crystal, system, functional, Ni partial atomic charge (IAO) [e], intrinsic atomic orbital charge on the L-tartrate ligand [e], average IAO charge per water ligand [e], most positive IAO partial charge among the hydrogen atoms [e], electron spin population at the nickel centre
aqueous [Ni(C4H5O6)(H2O)4]⁺, "octahedral, triplet, ligand bound by 1 alcohol OH and 1 carboxyl O, protonated at alcohol O, carboxyl O and coordinated alcohol O; ligand, in any protonation state: L-tartrate", ωB97M-V/SMD//B3LYP-D4 with no outer waters, 1.40, -0.78, 0.09, 0.437, 1.78